First-principles data

Compound	Symmetry	Functional	Theoretical energy band gap [eV]
Si$_{2}$OI$_{2}$	No. 12	DFT-HSE06	1.23
ScZr2O5Br	Pmmn	GW (G₀W₀@r²SCAN)	5.27